{"formula": "GeSb₂Se₄", "sg": "No. 160", "case": "neutral Ge monovacancy (V(Ge)), 28-atom supercell", "xc": "rVV10", "average outward breathing displacement of the defect's nearest neighbours [angstrom]": -0.010, "largest atomic shift in the host crystal [angstrom]": 0.206}
{"formula": "ordered AlSb₀.₇₅As₀.₂₅", "sg": "No. 215", "xc": "r²SCAN", "density ρ [g/cm³]": 4.097, "mean NN distance [angstrom]": 2.571, "cell parameter a [angstrom]": 6.056, "average nearest-neighbor distance around As (CN = 4) [angstrom]": 2.518, "average nearest-neighbor distance around Sb (CN = 4) [angstrom]": 2.659}
{"formula": "(11-20)-oriented ordered Ga₀.₅Al₀.₅N surface", "sg": "No. 156", "case": "4.8-Å-thick slab", "xc": "PBEsol+D3(BJ)", "ionization energy [eV]": 5.5}
{"formula": "Se", "sg": "No. 152", "case": "neutral O interstitial (Oᵢ), relative to the pure elements, supercell of 27 atoms", "xc": "r²SCAN", "remark": "doubtful: it includes the strain energy of another functional's geometry", "formation energy [eV]": 0.5}
{"formula": "(100)-oriented ordered PdGe₀.₅Si₀.₅ surface", "sg": "No. 31", "case": "3.5-Å-thick slab", "xc": "PBE", "mean NN distance [angstrom]": 2.355, "slab thickness between the outermost nuclei [angstrom]": 2.654, "min. internuclear distance [angstrom]": 2.302}
{"formula": "(11-20)-oriented BeZn₂SSe₂ surface", "sg": "No. 156", "case": "5.7-Å-thick slab", "xc": "r2SCAN+D4", "remark": "doubtful: it includes the strain energy of another functional's geometry", "surface energy [J/m²]": 0.5}
{"formula": "W2GeSi3", "sg": "Amm2", "case": "(010) surface, 6.9 Å film", "xc": "PBE", "mean NN distance [angstrom]": 2.545, "slab thickness between the outermost nuclei [angstrom]": 5.169, "min. internuclear distance [angstrom]": 2.481}
{"formula": "LaSnPb₂", "sg": "No. 123", "xc": "PBE+D3(BJ)", "bulk modulus [GPa]": 56}
{"formula": "AlPS₃", "case": "sheet", "xc": "PBEsol", "WF [eV]": 4.6}
{"formula": "ZnSe", "case": "(11-20) film, ≈8-Å-thick layer", "xc": "r2SCAN+D4+SOC", "ionization energy [eV]": 6.1}
{"formula": "PtPdSe₂S₂", "sg": "No. 14", "case": "neutral S monovacancy (V(S)), 24-atom supercell", "xc": "LDA", "average outward breathing displacement of the defect's nearest neighbours [angstrom]": 0.028, "largest atomic shift in the host crystal [angstrom]": 0.488}
{"formula": "(100)-oriented ordered Hf₀.₅Ti₀.₅Si surface", "sg": "No. 31", "case": "3.7-Å-thick slab", "xc": "r²SCAN", "WF [eV]": 4.2}
{"formula": "Hf2Ta3", "sg": "C2/m", "case": "(100) surface, 6.9 Å film", "xc": "PBEsol", "WF [eV]": 3.3}
{"formula": "(010)-oriented Hg₂ZnTe₃ surface", "sg": "No. 44", "case": "20.6-Å-thick slab", "xc": "PBEsol", "remark": "doubtful: it includes the strain energy of another functional's geometry", "surface energy [J/m²]": 0.2}
{"formula": "Pt2GeSi", "sg": "Pmma", "xc": "PBE", "cell parameter a [angstrom]": 4.972, "b lattice parameter [angstrom]": 4.978, "c lattice constant [angstrom]": 5.051, "density ρ [g/cm³]": 13.04, "mean NN distance [angstrom]": 2.503, "min. internuclear distance [angstrom]": 2.498}
{"formula": "HfZr₂NbO₈", "sg": "No. 35", "xc": "PBEsol", "cell parameter a [angstrom]": 6.815, "b lattice parameter [angstrom]": 6.861, "c lattice constant [angstrom]": 6.360, "density ρ [g/cm³]": 6.498, "mean NN distance [angstrom]": 2.050, "average nearest-neighbor distance around Nb (CN = 6) [angstrom]": 2.036}
{"formula": "monoclinic InGaO₃", "sg": "No. 12", "xc": "PBEsol", "calculated minimum vertical band gap [eV]": 1.710, "observed": "band gap 3.3 eV (β-Ga2O3 type, approximate)"}
{"formula": "(100)-oriented theta-Al₂O₃ surface", "sg": "No. 12", "case": "11.6-Å-thick slab", "xc": "HSE06+D3(BJ)", "CBM depth below vacuum [eV]": 2.2, "observed": "Al2O3 (phase not stated): electron affinity 1.92 eV"}
{"formula": "ordered Sr₀.₅Ca₀.₅AlO₃", "sg": "No. 123", "case": "neutral Al monovacancy (V(Al)), 30-atom supercell", "xc": "PBE", "remark": "doubtful", "density of states N(E) averaged over approximately EF ± 0.4 eV [states/eV per atom]": 0.378}
{"formula": "ordered Ge₀.₇Si₀.₃", "sg": "No. 8", "case": "P incorporated on the Si sublattice (P(Si)) (next to 3 Ge and 1 Si), 1 of 9 replaced", "xc": "PW91", "calculated largest Eg near the Fermi energy [eV]": 0.378, "calculated energy of the lowest unoccupied state relative to the highest occupied state [eV]": 0.000}
{"formula": "S", "sg": "No. 152", "xc": "HSE06@PBE", "calculated largest Eg near the Fermi energy [eV]": 2.858, "calculated energy of the lowest unoccupied state relative to the highest occupied state [eV]": 2.858, "observed": "S (native sulfur, Fddd): band gap 2.6 eV (approximate)"}
{"formula": "MgCd₂Zn₃O₆", "sg": "No. 146", "xc": "PW91", "remark": "doubtful: it includes the strain energy of another functional's geometry", "heat of formation [eV per atom]": -1.5}
{"formula": "(11-20)-oriented Co₂Ni₃Cu₂ surface", "sg": "No. 160", "case": "6.2-Å-thick slab", "xc": "EAM (force field)", "surface energy [J/m²]": 2.0}
{"formula": "TiP₂S₆", "sg": "No. 43", "case": "neutral S monovacancy (V(S)) (site 2 of 3), 36-atom supercell", "xc": "r²SCAN", "largest atomic shift in the host crystal [angstrom]": 0.344}
{"formula": "Mg₆SeTe₅", "sg": "No. 164", "xc": "PBEsol", "cell parameter a [angstrom]": 4.126, "c lattice constant [angstrom]": 20.19, "density ρ [g/cm³]": 4.814, "mean NN distance [angstrom]": 2.907, "min. internuclear distance [angstrom]": 2.818}
{"formula": "ordered In₀.₅Ga₁.₅S₃", "sg": "No. 146", "xc": "PBE", "density ρ [g/cm³]": 4.341, "mean NN distance [angstrom]": 2.429, "cell parameter a [angstrom]": 6.326, "c lattice constant [angstrom]": 17.10, "average nearest-neighbor distance around In (CN = 6) [angstrom]": 2.640, "average nearest-neighbor distance around Ga (CN = 6) [angstrom]": 2.505}
{"formula": "In₉Al₂GaSe₁₂", "sg": "No. 157", "xc": "PBE+D3(BJ)", "heat of formation [eV per atom]": -0.5}
{"formula": "cubic BAs", "case": "neutral B monovacancy (V(B)), 54-atom simulation cell, B-rich chemical potentials", "xc": "PBE", "remark": "doubtful", "formation energy [eV]": 2.0}
{"formula": "Al3PAsSb", "sg": "P3m1", "case": "(11-20) surface, 6.2 Å film", "xc": "HSE06+D3(BJ)", "calculated electronic band gap [eV]": 0.7}
{"formula": "(010)-oriented Sc₂Se₃ surface", "sg": "No. 62", "case": "7.6-Å-thick slab", "xc": "PW91", "ionization energy [eV]": 6.1}
{"formula": "(100)-oriented LaCoSi surface", "sg": "No. 129", "case": "4.0-Å-thick slab", "xc": "PBEsol", "CBM depth below vacuum [eV]": 3.0}
{"formula": "pyrochlore La₂Ti₂O₇", "case": "neutral Ti monovacancy (V(Ti)), relative to the pure elements, supercell of 44 atoms", "xc": "PET-OMat-S (machine-learned potential)", "formation energy [eV]": 14.9}